DFT results

C13H16FNO (space group P21) by r2SCAN+rVV10 shifted to the HSE06 gap -> refractive index at long wavelengths 1.70, electronic permittivity 2.88, refractive index at 589 nm 1.73, birefringence at long wavelengths 0.146, birefringence at 589 nm 0.160, Abbe number 30
Zn3Co2Al4O12 (space group C2/m) by r2SCAN+U shifted to the HSE06 gap -> refractive index at long wavelengths 1.93, electronic permittivity 3.71, refractive index at 589 nm 1.97, birefringence at long wavelengths 0.056, birefringence at 589 nm 0.063, Abbe number 31
trigonal CsAc(SeO4)2 (space group P-3) by r2SCAN shifted to the HSE06 gap -> refractive index at long wavelengths 1.60, electronic permittivity 2.56, refractive index at 589 nm 1.62, birefringence at long wavelengths 0.032, birefringence at 589 nm 0.034, Abbe number 56
monoclinic CsCrCl3 (space group C2/c) by r2SCAN+U+rVV10 shifted to the HSE06 gap -> refractive index at long wavelengths 1.73, electronic permittivity 3.01, refractive index at 589 nm 1.76, birefringence at long wavelengths 0.037, birefringence at 589 nm 0.039, Abbe number 40
tetragonal CoPtTaO6 (space group P42nm) by r2SCAN+U shifted to the HSE06 gap -> refractive index at long wavelengths 2.50, electronic permittivity 6.26, refractive index at 589 nm 2.63, birefringence at long wavelengths 0.143, birefringence at 589 nm 0.152, Abbe number 15
C9H6CrO3 (space group P21/m) by r2SCAN+rVV10 shifted to the HSE06 gap -> refractive index at long wavelengths 1.92, electronic permittivity 3.70, refractive index at 589 nm 2.00, birefringence at long wavelengths 0.103, birefringence at 589 nm 0.148, Abbe number 17
tetragonal Cs2RbTaPo4 (space group I-42m) by r2SCAN shifted to the HSE06 gap + SOC -> refractive index at long wavelengths 2.44, electronic permittivity 5.96, refractive index at 589 nm 2.87, birefringence at long wavelengths 0.024, birefringence at 589 nm 0.031, onset of direct absorption at 1 per μm 1.40 eV
Prussian blue analogue CdPd(CN)6 by r2SCAN shifted to the HSE06 gap -> refractive index at long wavelengths 1.55, electronic permittivity 2.41, refractive index at 589 nm 1.58, Abbe number 33, onset of direct absorption at 1 per μm 5.97 eV, calculated onset above band gap 0.17 eV
monoclinic Li2Sr4Al2Ta2ON8 (space group P21/c) by r2SCAN shifted to the HSE06 gap -> refractive index at long wavelengths 2.18, electronic permittivity 4.74, refractive index at 589 nm 2.26, birefringence at long wavelengths 0.040, birefringence at 589 nm 0.052, Abbe number 21
Ba2Mn(BO3)2 (space group R-3m) by r2SCAN+U shifted to the HSE06 gap -> refractive index at long wavelengths 1.82, electronic permittivity 3.32, refractive index at 589 nm 1.84, birefringence at long wavelengths 0.087, birefringence at 589 nm 0.092, Abbe number 51
hexagonal ordered Sr0.5Ca0.5Te (space group P63/mmc) by r2SCAN+rVV10 shifted to the HSE06 gap -> refractive index at long wavelengths 2.39, electronic permittivity 5.72, refractive index at 589 nm 2.58, birefringence at long wavelengths 0.079, birefringence at 589 nm 0.127, onset of direct absorption at 1 per μm 2.94 eV
orthorhombic BiP5O14 (space group Pnma) by r2SCAN shifted to the HSE06 gap + SOC -> refractive index at long wavelengths 1.68, electronic permittivity 2.81, refractive index at 589 nm 1.69, birefringence at long wavelengths 0.012, birefringence at 589 nm 0.011, Abbe number 53